DFT results

hydroxylated (001) surface of monoclinic ZrO<sub>2</sub> with 7.5 bridging OH groups per nm², surface Zr atom (bonded to 6 O, and to O of the adsorbate; 1.1 Å below the adsorbate-free surface's top heavy atom) beside the adsorbed product of the step O-H* + MoO2Cl2 → O-MoO2Cl* + HCl, adsorption density 0.93 nm⁻² by r2SCAN+rVV10 (remark: the product may have lower forms) -> shortest bond length Zr-O 2.01 Å, longest bond length Zr-O 2.29 Å, bond length Zr-O (to the adsorbate) 2.32 Å
cuprite dicopper oxide, Ti on the Cu site (Ti<sub>Cu</sub>) by DFT-r2SCAN (remark: the spin is unsure) -> unpaired electrons (charge +2) 1, local moment on the Ti atom (charge +2, in its PAW sphere) 0.57 μB
amorphous indium gallium zinc oxide with an atomic ratio of In:Ga:Zn = 3:1:2, Ga atom (bonded to 4 O; 3.14 Å from the defect) at an O vacancy (charge 0; the missing O was bonded to 2 In and 1 Ga; nearest metals In at 1.5 Å, In at 1.6 Å, Ga at 2.9 Å, Ga at 3.1 Å and In at 3.4 Å) by DFT-r2SCAN (remark: not checked against measurements; a learned potential made the glass; it may ionize in a larger cell; includes a lasting rearrangement of the glass; with the core hole its sign may differ) -> initial-state Ga 1s binding-energy shift (relative to its element's mean in the defect-free film) -0.09 eV, initial-state Ga 1s binding-energy shift (relative to the same atom without the defect) 0.13 eV
2H-tungsten(IV) selenide, N–Ta defect pair (N<sub>Se</sub>–Ta<sub>W</sub>), 2H polytype, at the measured lattice, charge -1, Cs symmetry, local vibrational mode: the 2nd highest of 4 by DFT-HSE06 -> harmonic wavenumber 595 cm-1
H-passivated Si(100)-2×1 surface made up of H–Si–Si–H dimers, band of the rock of CH3 bonded to N (the highest in wavenumber of 3 such; 2 modes per cell) at the reacting site after the step Si-H* + HfCp(NMe2)3 → Si-Hf(C5H5)(NMe2)2* + HNMe2, cell area 1.2 nm² by DFT-PBEsol (remark: the product may have lower forms) -> harmonic wavenumber (intensity-weighted mean) 1238 cm-1
gaseous SiH2ClI, name: chloroiodosilane by r2SCAN-D4//ωB97X-D3(BJ) (remark: not checked against measurements) -> adiabatic electron affinity 0.97 eV, anion vertical detachment energy 2.58 eV
bare Cu(111), reaction Ru(tmm)(CO)3 → Ru(tmm)(CO)2* + CO* (Ru(tmm)(CO)3 = tricarbonyl(trimethylenemethane)ruthenium) at a full inhibitor layer of 2,2,6,6-tetramethyl-3,5-heptanedione (enol) (bound by Hthd → C11H19O2* + ½ H2; 1.3 per nm²), 1.48 nm² cell, gas at 10 Pa by transition-state theory on rev-vdW-DF2//r2SCAN+rVV10 (remark: not checked against measurements; from a constrained structure, not a true saddle; the inhibitors move aside, over an unknown barrier; the product can fall back, so it assumes a further step that takes 1 s; the top may be a constrained point on the way into the layer; with estimated vibrations) -> log10 of the net rate per site in s⁻¹, ignoring competing reactions (150 °C) -10.5, log10 of the net rate per site in s⁻¹, ignoring competing reactions (250 °C) -11.1, log10 of the net rate per site in s⁻¹, ignoring competing reactions (350 °C) -11.4
gas-phase reaction POCl3 → POCl2 + Cl by a collision-limit estimate on r2SCAN-D4//PBE0-D3(BJ) (remark: not checked against measurements) -> log10 of an upper bound on the high-pressure rate constant in s⁻¹ (200 °C) -20.6, log10 of an upper bound on the high-pressure rate constant in s⁻¹ (300 °C) -13.9, log10 of an upper bound on the high-pressure rate constant in s⁻¹ (400 °C) -9.2
orthorhombic antipolar Hf<sub>0.5</sub>Zr<sub>0.5</sub>O<sub>2</sub> (space group No. 61, Pbca) containing titanium on 3.12% of its cation sites, stress-free, Zr<sub>16</sub>Hf<sub>15</sub>TiO<sub>64</sub> SQS supercell, one configuration by HSE06 on r2SCAN+rVV10 geometries (remark: not checked against measurements) -> highest filled level relative to the polar Pca21 phase's (aligned at the anions) -0.12 eV, lowest empty level relative to the polar Pca21 phase's (aligned at the anions) -0.05 eV
native oxide of tungsten, modeled as amorphous WO<sub>3</sub> with 4.1 OH per nm², reaction [C2H3O2]* + Ru(EtCp)2 → EtCp* + [C2H3O2]Ru(EtCp) (Ru(EtCp)2 = bis(ethylcyclopentadienyl)ruthenium) at a full inhibitor layer of acetic acid (bound by AcOH + OH* → C2H3O2* + H2O; 3.4 per nm²), 1.46 nm² supercell by r2SCAN+rVV10 (remark: not checked against measurements; one patch of a glass that a learned potential made) -> reaction energy (from the separated reactants to the separated products) 3.20 eV
clean RuAl(110) slab, surface Ru atom (bonded to H, 6 Al and 4 Ru; level with the adsorbate-free surface's top heavy atom; one of 2 alike) beside reacted B2H6 (split into B2H4 (on Ru) and 2 × H (on Ru)), adsorption density 1.00 nm⁻² by RPBE ΔSCF on r2SCAN+rVV10 geometries (remark: its lab check passed, but had no case like this; its calibration, in a metal, may not carry over; other products may be lower) -> core-level Ru 3d5/2 binding energy (from the Fermi level, calibrated to one measured line) 278.63 eV
MoSi2 (I4/mmm), dissolved Cu, rich limits set by the pure elements or spontaneous vacancies, ignoring other compounds by DFT-r2SCAN (remark: this method missed its lab check; may not be converged with the cell's size; this route is in doubt) -> equilibrium activation energy of diffusion by Mo vacancies, from its most stable site (Mo-rich) 12.77 eV, equilibrium activation energy of diffusion by Si vacancies, from its most stable site (Mo-rich) 2.75 eV, equilibrium activation energy of diffusion by Mo vacancies, from its most stable site (Si-rich) 9.24 eV, equilibrium activation energy of diffusion by Si vacancies, from its most stable site (Si-rich) 3.45 eV
gas-phase dissociation NEtMe → C2H5 + NMe, parent molecule: ethylmethylaminyl radical by B2GP-PLYP-D3(BJ)//ωB97X-D3(BJ) (remark: not checked against measurements) -> bond dissociation energy at 0 K 3.01 eV
Hf(OMe)4 adsorbed on TiN(111), with a full layer of O in the places of the next N, 1.08 intact molecules per nm² by r2SCAN+rVV10 (remark: an idealized termination; at best metastable, as a reacted form is lower in r2SCAN+rVV10; a bond of the surface opens) -> net Bader charge on the adsorbate 0.23 e, work function change on adsorption -1.51 eV
amorphous SiO<sub>2</sub> with 4.1×10¹⁴ OH/cm², tetrakis(dimethylamido)hafnium adsorbed on a full inhibitor layer of butanoic acid (bound by nPrCOOH + OH* → C4H7O2* + H2O; 3.4 per nm²), 1.45 nm² supercell by transition-state theory on HSE06-D3(BJ)//r2SCAN+rVV10 (remark: not checked against measurements; one patch of a glass that a learned potential made; the slab has a lower form; with estimated vibrations) -> Arrhenius activation energy of molecular desorption (250 °C) 0.72 eV, log10 of the rate constant of molecular desorption in s⁻¹ (150 °C) 10.4, log10 of the rate constant of molecular desorption in s⁻¹ (250 °C) 12.1
an isolated pair of neutral O and La atoms, lowest electronic state found, head-on collision, by centre-of-mass energy by scalar-relativistic MP2 (remark: not checked against measurements) -> distance of closest approach (at 1000 eV) 0.4761 Å